With r2SCAN meta-GGA, we obtain for Ba₂RhIrGa₆ in C2/m a shear modulus of 38.2 GPa, a Young's modulus of 99.1 GPa, a Poisson ratio of 0.30, a density of 7.41 g/cm³, a hydrostatic bulk modulus of 79.8 GPa and a universal anisotropy index of 3.1.
With r2SCAN meta-GGA, we obtain for TiTaFe₂Ir₂Al₂ in P4̄m2 a shear modulus of 99.9 GPa, a Young's modulus of 259 GPa, a Poisson ratio of 0.30, a density of 11.7 g/cm³, a hydrostatic bulk modulus of 212 GPa and a universal anisotropy index of 1.2.
With r2SCAN meta-GGA, we obtain for ScCrMn in I2₁2₁2₁ a shear modulus of 40.0 GPa, a Young's modulus of 98.9 GPa, a Poisson ratio of 0.24, a density of 4.67 g/cm³, a hydrostatic bulk modulus of 61.9 GPa and a universal anisotropy index of 0.96.
With r2SCAN meta-GGA, we obtain for Sr₂LaTaN₄ in Pmn2₁ a shear modulus of 15.7 GPa, a Young's modulus of 44.4 GPa, a Poisson ratio of 0.41, a density of 5.86 g/cm³, a hydrostatic bulk modulus of 80.4 GPa and a universal anisotropy index of 17.
Calculations on FeGaGe in Fddd with r2SCAN meta-GGA yield a shear modulus of 57.0 GPa, a Young's modulus of 139 GPa, a Poisson ratio of 0.22, a density of 7.53 g/cm³, a hydrostatic bulk modulus of 83.8 GPa and a universal anisotropy index of 0.24.
With r2SCAN meta-GGA, we obtain for LaZn₃Si in I4mm a shear modulus of 57.2 GPa, a Young's modulus of 140 GPa, a Poisson ratio of 0.23, a density of 6.44 g/cm³, a hydrostatic bulk modulus of 85.0 GPa and a universal anisotropy index of 0.32.
With r2SCAN meta-GGA, we obtain for TaPd₅Au₂ in I4/mmm a shear modulus of 57.1 GPa, a Young's modulus of 155 GPa, a Poisson ratio of 0.36, a density of 14.6 g/cm³, a hydrostatic bulk modulus of 184 GPa and a universal anisotropy index of 0.34.
With r2SCAN meta-GGA, we obtain for LiCa₂InGe₂ in Pnma a shear modulus of 42.3 GPa, a Young's modulus of 98.3 GPa, a Poisson ratio of 0.16, a density of 4.28 g/cm³, a hydrostatic bulk modulus of 48.2 GPa and a universal anisotropy index of 0.07.
Calculations on CsAc(CO₃)₂ in C2/c with r2SCAN meta-GGA yield a shear modulus of 18.5 GPa, a Young's modulus of 49.0 GPa, a Poisson ratio of 0.32, a density of 4.76 g/cm³, a hydrostatic bulk modulus of 40.9 GPa and a universal anisotropy index of 4.6.
Calculations on BaGa2Ge2O8 in C2/c with r2SCAN meta-GGA yield a shear modulus of 26.6 GPa, a Young's modulus of 71.3 GPa, a Poisson ratio of 0.34, a density of 4.44 g/cm³, a hydrostatic bulk modulus of 73.2 GPa and a universal anisotropy index of 0.88.
With r2SCAN meta-GGA, we obtain for MnPd₆Cu in Fm3̄m a shear modulus of 50.2 GPa, a Young's modulus of 137 GPa, a Poisson ratio of 0.36, a density of 10.8 g/cm³, a hydrostatic bulk modulus of 169 GPa and a universal anisotropy index of 1.3.
Calculations on La₂ScPd₄Ga₃ in P4̄m2 with r2SCAN meta-GGA yield a shear modulus of 20.0 GPa, a Young's modulus of 56.2 GPa, a Poisson ratio of 0.40, a density of 7.86 g/cm³, a hydrostatic bulk modulus of 97.7 GPa and a universal anisotropy index of 0.37.